First-principles data

r²SCAN gives CsCl-type rhodium aluminide (110) an electron work function of 4.93 eV.

r²SCAN predicts that Hf₂Ni₃Al₅ [Fm3̄m] has a magnetization M of 0.00 μB/atom.

r²SCAN+D4 predicts that La₂Te₅ [Cmcm] has a ρ of 6.72 g/cc, a formation energy with respect to competing phases of 1 meV atom⁻¹ and a density of states at the Fermi level of 0.17 per eV per atom.

r²SCAN+rVV10 predicts that BiIr2O6 [P-31m] has an atomic volume of 12.7 Å3/atom.

HSE gives alpha-quartz beryllium fluoride a calculated E_gap of 10.91 eV.

r²SCAN predicts that B2 ZrOs (elements: metals) has a minimum anti-site pair energy of 4.44 eV.

PET-MAD, on structures that it relaxed and DFT didn't gives the (100) surface of rock-salt ZrN [Fm-3m] (remark: on (100), with the saddle 0.28 eV below the gas) a H₂O dissociation barrier starting from the gas-phase molecule, with energies and relaxed structures from a machine-learned interatomic potential of 0.00 eV.

HSE gives RuNb7Si8O32 [I-42m] a calculated E_gap of 0.00 eV.

DFT-LDA predicts that the (114) surface of Sc3Ag4Al4 [Immm] has an electron work function of 4.20 eV.

HSE06+D3 gives Zn3TeSe2 [Cc] a magnetization M of 0.00 μB/atom.

r²SCAN gives the neutral O vacancy (VO) in Ba₃Ga₂O₆ [I4/mmm] (O-rich conditions) a formation energy of 2.40 eV.

RPBE gives SrPd4Au8 [I4/mmm] (remark: +1.41 eV on another face) an E_ad of O using RPBE of 1.068 eV.